Calculations on BaLa2Ag2In2 in R-3m with r²SCAN yield a PDOS(E_F) of barium 5d orbitals per eV per atom of Ba of 0.40, a PDOS(E_F) of lanthanum 5d orbitals per eV per atom of La of 0.88, a PDOS(E_F) of lanthanum 4f orbitals per eV per atom of La of 0.11, a PDOS(E_F) of silver 4d orbitals per eV per atom of Ag of 0.050, a PDOS(E_F) of indium 5s orbitals per eV per atom of In of 0.022 and a PDOS(E_F) of indium 5p orbitals per eV per atom of In of 0.89. Calculations on CaCuZnSn2 in I-4m2 with r²SCAN yield a PDOS(E_F) of calcium 3d orbitals per eV per atom of Ca of 0.18, a PDOS(E_F) of copper 3d orbitals per eV per atom of Cu of 0.076, a PDOS(E_F) of zinc 3d orbitals per eV per atom of Zn of 0.008, a PDOS(E_F) of tin 5s orbitals per eV per atom of Sn of 0.021 and a PDOS(E_F) of tin 5p orbitals per eV per atom of Sn of 0.28. With r²SCAN, we obtain for La3Ni2Cu4 in C2/m a PDOS(E_F) of lanthanum 5d orbitals per eV per atom of La of 1.11, a PDOS(E_F) of lanthanum 4f orbitals per eV per atom of La of 0.10, a PDOS(E_F) of nickel 3d orbitals per eV per atom of Ni of 0.44 and a PDOS(E_F) of copper 3d orbitals per eV per atom of Cu of 0.090. Calculations on Nb5Mo5Si6 in Cm with r²SCAN yield a PDOS(E_F) of niobium 4d orbitals per eV per atom of Nb of 0.66, a PDOS(E_F) of molybdenum 4d orbitals per eV per atom of Mo of 0.90 and a PDOS(E_F) of silicon 3p orbitals per eV per atom of Si of 0.12. Calculations on ZrAuGaAl in Pmmm with r²SCAN yield a PDOS(E_F) of zirconium 4d orbitals per eV per atom of Zr of 0.87, a PDOS(E_F) of gold 5d orbitals per eV per atom of Au of 0.15, a PDOS(E_F) of gallium 4s orbitals per eV per atom of Ga of 0.025, a PDOS(E_F) of gallium 4p orbitals per eV per atom of Ga of 0.17 and a PDOS(E_F) of aluminum 3p orbitals per eV per atom of Al of 0.18. Calculations on Ca2InBi5 in Cmmm with r2SCAN+rVV10 yield a PDOS(E_F) of calcium 3d orbitals per eV per atom of Ca of 0.29, a PDOS(E_F) of indium 5s orbitals per eV per atom of In of 0.19, a PDOS(E_F) of indium 5p orbitals per eV per atom of In of 0.36, a PDOS(E_F) of bismuth 6s orbitals per eV per atom of Bi of 0.046 and a PDOS(E_F) of bismuth 6p orbitals per eV per atom of Bi of 0.59. Calculations on TiIr in Cmcm with r²SCAN yield a PDOS(E_F) of titanium 3d orbitals per eV per atom of Ti of 0.35 and a PDOS(E_F) of iridium 5d orbitals per eV per atom of Ir of 0.098. Calculations on TiMo2Si6 in C222 with r²SCAN yield a PDOS(E_F) of titanium 3d orbitals per eV per atom of Ti of 1.08, a PDOS(E_F) of molybdenum 4d orbitals per eV per atom of Mo of 0.61 and a PDOS(E_F) of silicon 3p orbitals per eV per atom of Si of 0.079. Calculations on Y2RhAl3 in P63/mmc with r²SCAN yield a PDOS(E_F) of yttrium 4d orbitals per eV per atom of Y of 0.82, a PDOS(E_F) of rhodium 4d orbitals per eV per atom of Rh of 0.50 and a PDOS(E_F) of aluminum 3p orbitals per eV per atom of Al of 0.22. With r²SCAN, we obtain for NbCoIrGa in I-4m2 a PDOS(E_F) of niobium 4d orbitals per eV per atom of Nb of 0.31, a PDOS(E_F) of cobalt 3d orbitals per eV per atom of Co of 0.42, a PDOS(E_F) of iridium 5d orbitals per eV per atom of Ir of 0.12, a PDOS(E_F) of gallium 4s orbitals per eV per atom of Ga of 0.004 and a PDOS(E_F) of gallium 4p orbitals per eV per atom of Ga of 0.084. With r2SCAN+rVV10, we obtain for Sr2GaGeAs in P21/m a PDOS(E_F) of arsenic 4p orbitals per eV per atom of As of 0.008. With r²SCAN, we obtain for Ti2Co2Pt in P4/mbm a PDOS(E_F) of titanium 3d orbitals per eV per atom of Ti of 0.69, a PDOS(E_F) of cobalt 3d orbitals per eV per atom of Co of 0.33 and a PDOS(E_F) of platinum 5d orbitals per eV per atom of Pt of 0.14. Calculations on KMo3Se3 in P63/m with r²SCAN yield a PDOS(E_F) of molybdenum 4d orbitals per eV per atom of Mo of 0.019 and a PDOS(E_F) of selenium 4p orbitals per eV per atom of Se of 0.003. Calculations on W2NiIr in Pmm2 with r²SCAN yield a PDOS(E_F) of tungsten 5d orbitals per eV per atom of W of 0.61, a PDOS(E_F) of nickel 3d orbitals per eV per atom of Ni of 0.64 and a PDOS(E_F) of iridium 5d orbitals per eV per atom of Ir of 0.32. Calculations on YZnSi in P-6m2 with r²SCAN yield a PDOS(E_F) of yttrium 4d orbitals per eV per atom of Y of 0.85, a PDOS(E_F) of zinc 3d orbitals per eV per atom of Zn of 0.017 and a PDOS(E_F) of silicon 3p orbitals per eV per atom of Si of 0.12. Calculations on Ni6Pt2Sb in P-1 with r²SCAN yield a PDOS(E_F) of nickel 3d orbitals per eV per atom of Ni of 1.12, a PDOS(E_F) of platinum 5d orbitals per eV per atom of Pt of 0.67, a PDOS(E_F) of antimony 5s orbitals per eV per atom of Sb of 0.060 and a PDOS(E_F) of antimony 5p orbitals per eV per atom of Sb of 0.25.